DFT results

Task: estimate the r²SCAN result for triclinic AlOHF2 (P1, #1).
Answer: net magnetization 0.00 μB/atom

Task: estimate the HSE06 result for tetragonal PbCs2Cl4 (I4/mmm, #139).
Answer: net magnetization 0.00 μB/atom

Task: estimate the PBE result for Nb2Co4GaSn (R-3m).
Answer: net magnetization 0.55 μB/atom

Q: What does PBE give for rhombohedral Co7Hf3B2 (R-3m, #166)?
A: The net magnetization is 0.00 μB/atom.

Q: What does r²SCAN give for monoclinic Ga2In4AuPd2 (C2/m, #12)?
A: The net magnetization is 0.00 μB/atom.

Task: estimate the r²SCAN result for orthorhombic CdNa2O2 (Pccn, #56).
Answer: net magnetization 0.00 μB/atom

Q: What does r²SCAN+rVV10 give for tetragonal TlLiCl2 (I4/mcm, #140)?
A: The net magnetization is 0.00 μB/atom.

Task: estimate the r²SCAN+U result for triclinic Co3Li7O10 (P-1, #2).
Answer: net magnetization 0.00 μB/atom

Q: What does r²SCAN give for hexagonal Tc3CsSb5 (P6/mmm, #191)?
A: The net magnetization is 0.51 μB/atom.

Q: What does PBE give for Ba3V2S8 (R-3m)?
A: The net magnetization is 0.00 μB/atom.

Task: estimate the r²SCAN result for hexagonal Os3LaB2 (P6/mmm, #191).
Answer: net magnetization 0.00 μB/atom

Q: What does r²SCAN+rVV10 give for orthorhombic MnMg3Te4 (Pnma, #62)?
A: The net magnetization is 0.00 μB/atom.

Task: estimate the HSEsol result for AlBS3 (P-1).
Answer: net magnetization 0.00 μB/atom

Task: estimate the r²SCAN+U result for orthorhombic TiK3Cl2F4 (Pmna, #53).
Answer: net magnetization 0.00 μB/atom

Task: estimate the r²SCAN+rVV10 result for Mg2Al2SbN5 (P1).
Answer: net magnetization 0.00 μB/atom

Q: What does r²SCAN give for orthorhombic SnK2SeS (Pnma, #62)?
A: The net magnetization is 0.00 μB/atom.

Q: What does r²SCAN+rVV10 give for cubic Eu3AsCl3 (Pm-3m, #221)?
A: The net magnetization is 3.00 μB/atom.

Q: What does vdW-DF3-opt2 give for rhombohedral PtPdTe3 (R-3m, #166)?
A: The net magnetization is 0.00 μB/atom.

Task: estimate the r²SCANh result for orthorhombic AlLaKF7 (P212121, #19).
Answer: net magnetization 0.00 μB/atom

Q: What does r²SCAN+rVV10 give for NaHgO (I4/mmm)?
A: The net magnetization is 0.00 μB/atom.

Q: What does r²SCAN+rVV10 give for orthorhombic Ti2Cu2Rb3Cl13 (Pmm2, #25)?
A: The net magnetization is 0.00 μB/atom.

Q: What does r²SCAN give for cubic TmRb3F6 (Fm-3m, #225) (remark: 4f moments left out)?
A: The net magnetization is 0.00 μB/atom.

Q: What does r²SCAN+rVV10 give for Na2RuIrO6 (R-3)?
A: The net magnetization is 0.00 μB/atom.

Q: What does r²SCAN give for Be2PN3 (Cmc21)?
A: The net magnetization is 0.00 μB/atom.

Task: estimate the r²SCAN+U result for trigonal ReVCl6 (P-31m, #162).
Answer: net magnetization 0.00 μB/atom

Q: What does r²SCAN+rVV10 give for hexagonal TiU3Sb5 (P63/mcm, #193)?
A: The net magnetization is 0.91 μB/atom.

Q: What does r²SCAN+U give for triclinic CrAl3O6 (P-1, #2)?
A: The net magnetization is 0.00 μB/atom.

Q: What does PBE give for hexagonal Zr6SiSb2 (P-62m, #189)?
A: The net magnetization is 0.00 μB/atom.

Q: What does PBE give for tetragonal RhNb2 (I4/mcm, #140)?
A: The net magnetization is 0.00 μB/atom.

Q: What does r²SCAN give for NaTh2O3F3 (P3)?
A: The net magnetization is 0.00 μB/atom.

Q: What does r²SCAN+U give for triclinic Fe2NiLiO4 (P-1, #2)?
A: The net magnetization is 0.88 μB/atom.

Task: estimate the r²SCAN+U result for CuMnWCl6 (P3) (remark: the magnetic order is undecided).
Answer: net magnetization 0.22 μB/atom